Crystal	Theory	Remark	Result
MgF2(101) [P42/mnm] with a CaSnO3(0001) [R-3] overlayer	r2SCAN+rVV10	-	work of separation W_sep 0.657 J/m²; closest atomic contact across the interface 2.35 Å; interface dipole Δ -1.34 eV
ZrTe3(001) [P21/m] with a TaP(101) [I41md] overlayer	r2SCAN+rVV10	-	work of separation W_sep 0.973 J/m²; closest atomic contact across the interface 2.72 Å; contact potential difference V_CPD -0.249 eV
Sb2TeSe2(0001) [R3m] with a Xe(111) [Fm-3m] overlayer	r2SCAN+rVV10	-	work of separation W_sep 0.191 J/m²; closest atomic contact across the interface 4.37 Å; interface dipole Δ 0.0894 eV
NbAs(101) [I41md] with a Ni2In3(01-11) [P-3m1] overlayer	r2SCAN+rVV10	-	work of separation W_sep 1.95 J/m²; closest atomic contact across the interface 2.27 Å; contact potential difference V_CPD -0.182 eV
AlGaN2(010) [Pmc21] [wurtzite (10-10)] with a Pd5B2(100) [C2/c] overlayer, fit 2	r2SCAN+rVV10	this method failed a lab check: work of separation	work of separation W_sep 2.38 J/m²
P4/nmm BaHfN2(001) on F-43m CdS(100)	r2SCAN+rVV10	-	work of separation W_sep 1.14 J/m²; closest atomic contact across the interface 2.19 Å; interface dipole Δ -2.14 eV
Os(0001) on W2C(111) (ζ-Fe2N structure)	r2SCAN+rVV10	-	work of separation W_sep 4.29 J/m²; adhesion work (no more than twice the surface energy of the metal) 4.29 J/m²; Young's contact angle 79.8 deg; interfacial separation 1.82 Å
AgMg(110)–tetragonal zirconia-type ZrO2(101) interface	r2SCAN+rVV10	this method failed a lab check: a work of adhesion's change between two substrates	work of separation W_sep 0.950 J/m²; adhesion work (no more than twice the surface energy of the metal) 0.949 J/m²; Young's contact angle 97.4 deg
BP(110) [F-43m] with a HgCdO2(11-1) [C2/m] overlayer	r2SCAN+rVV10	-	work of separation W_sep 1.76 J/m²; closest atomic contact across the interface 1.44 Å; interface dipole Δ -1.30 eV
Fm-3m Li2O(111) on Pnma GdScO3(110)	r2SCAN+rVV10	-	work of separation W_sep 0.969 J/m²; closest atomic contact across the interface 1.79 Å; interface dipole Δ -1.54 eV
CeO2(111) [Fm-3m] with a Cd(0001) [P63/mmc] overlayer	r2SCAN+rVV10	this method failed a lab check: work of separation	work of separation W_sep 0.761 J/m²
Nb3Te(111) [Pm-3n] with a Pt(111) [Fm-3m] overlayer	r2SCAN+rVV10	-	work of separation W_sep 4.93 J/m²; closest atomic contact across the interface 2.58 Å; contact potential difference V_CPD 2.19 eV
LiZn(100) [Fd-3m] with a Na(100) [Im-3m] overlayer	r2SCAN+rVV10	-	work of separation W_sep 0.738 J/m²; closest atomic contact across the interface 2.93 Å; contact potential difference V_CPD -0.691 eV
Xe(111) [Fm-3m] with a Ga2O3(0001) [R-3c] overlayer	r2SCAN+rVV10	-	work of separation W_sep 0.229 J/m²; closest atomic contact across the interface 3.36 Å; interface dipole Δ 0.379 eV
I4/m Zr5Te4(110) on I4/mcm Co2B(101)	r2SCAN+rVV10	-	work of separation W_sep 2.08 J/m²; closest atomic contact across the interface 2.48 Å; contact potential difference V_CPD -0.818 eV
BaO(100) [Fm-3m] with an AgBr(100) [Fm-3m] overlayer, fit 2	r2SCAN+rVV10	-	work of separation W_sep 0.686 J/m²; closest atomic contact across the interface 2.08 Å; interface dipole Δ 1.88 eV
PtIn2(111) [Fm-3m] with a NiSb2(010) [Pnnm] overlayer, fit 2	r2SCAN+rVV10	-	work of separation W_sep 1.44 J/m²; closest atomic contact across the interface 2.63 Å; contact potential difference V_CPD 0.367 eV
Y2Ti2O7(110) [Fd-3m] with a Cu2SiS3(010) [Cc] overlayer	r2SCAN+rVV10	-	work of separation W_sep 0.946 J/m²; closest atomic contact across the interface 1.64 Å; interface dipole Δ 1.79 eV
Ru(0001) [P63/mmc] with a NbGe2(10-11) [P6222] overlayer, fit 4	r2SCAN+rVV10	-	work of separation W_sep 3.74 J/m²; closest atomic contact across the interface 2.36 Å; contact potential difference V_CPD -0.613 eV
BaTiO3(110) [P4mm] with a LaScO3(100) [Pnma] overlayer	r2SCAN+rVV10	-	work of separation W_sep 2.82 J/m²; closest atomic contact across the interface 1.96 Å; interface dipole Δ -0.143 eV
BiOI(001) [P4/nmm] with a CdSe(100) [F-43m] overlayer	r2SCAN+rVV10	-	work of separation W_sep 0.213 J/m²; closest atomic contact across the interface 3.46 Å; interface dipole Δ 0.389 eV
Sb2AsS2(20-1) [C2/m] with a Cu(100) [Fm-3m] overlayer	r2SCAN+rVV10	this method failed a lab check: work of separation	work of separation W_sep 1.17 J/m²
MgBr2(0001) [P-3m1] with a NaHoS2(0001) [R-3m] overlayer	r2SCAN+rVV10	-	work of separation W_sep 0.250 J/m²; closest atomic contact across the interface 3.17 Å; interface dipole Δ -0.222 eV
I4/mmm Sr4As2O(001) on P2/c MgWO4(010)	r2SCAN+rVV10	-	work of separation W_sep 1.16 J/m²; closest atomic contact across the interface 2.56 Å; interface dipole Δ -0.553 eV